According to HSE06, tetragonal Ba3 S6 Ti2 (space group I4/mmm) (biaxially strained by -1% in the (001) plane) (remark: doubtful) has a cell volume per atom of 25.0 Å³/atom.

According to PET-OMAD-S (machine-learned potential), monoclinic Mg5 S3 Se2 (space group Cm) (biaxially strained by -2.4% in the (001) plane) has a cell volume per atom of 23.5 Å³/atom.

At the SevenNet-0 (machine-learned potential) level, cubic Ir1 Li1 O6 Rb2 (space group Fm-3m) (remark: without LO-TO splitting) shows a maximum zone-center phonon frequency (no LO-TO splitting) of 717 cm⁻¹.

When MoB2 (phase not stated) is measured, the Young's modulus is 569 GPa. According to PET-OMat-S (machine-learned potential), MoB2 (space group P63/mmc) has a G<sub>Hill</sub> of 216.3 GPa, an E<sub>VRH</sub> of 525.9 GPa, a C<sub>11</sub> of 583.1 GPa, a C<sub>12</sub> of 140.0 GPa, a C<sub>13</sub> of 176.6 GPa and a C<sub>33</sub> of 628.2 GPa.